According to DFT (PBEsol), NbCoGe (space group Pnma) has a density of states within about 0.4 eV of the Fermi level of 0.607 states/eV per atom.
At the optPBE-vdW level, a neutral Ga interstitial in Ba6GaSb2 (space group P31m) (supercell size: 27 atoms) shows a density of states within about 0.4 eV of the Fermi level of 0.766 states/eV per atom.
At the r2SCAN meta-GGA level, a ScCo6Ge6(10-11) slab (space group P6/mmm) (3.8 Å slab) shows a density of states within about 0.2 eV of the Fermi level of 0.700 states/eV per atom.
According to rev-vdW-DF2, Sb3SeS2 (space group P1) (remark: doubtful) has a density of states within about 0.4 eV of the Fermi level of 0.154 states/eV per atom.
At the HSE06 hybrid DFT level, a neutral missing Si atom (next to 1 Nb, 5 Si and 4 Ti) in HfTiNbSi6 (space group Cm) (36-atom cell, chemical potentials of the pure elements) (remark: doubtful: it includes the strain energy of another functional's geometry) shows a formation energy of 2.24 eV.
According to r2SCAN+rVV10, a Mo4Cr(110) slab (space group I4/m) (9.7 Å slab) has a theoretical band gap of 0.00 eV.
According to r2SCAN+SOC, a CaZrIr2(110) slab (space group P4/mmm) (4.5 Å slab) has a surface energy of 1.45 J/m².
According to optB88-vdW, a (110) film of Ba2SrZn (about 8 Å thick, with La for the outermost Ba) has a density of states within about 0.2 eV of the Fermi level of 1.284 states/eV per atom.